crystal  space group  system  functional  remark  relaxation volume ΔV_rel of the -1 charge state, Fermi energy at the valence band edge [Å³]  relaxation volume in charge state -1 with the Fermi level at the conduction band minimum [Å³]
monoclinic IGZO  P2/m  complex of a tin-on-indium substitution and a vacant indium site, with its cations ordered, in its lowest form at each charge  DD-r²SCAN  not checked against measurements  -0.6  -4.3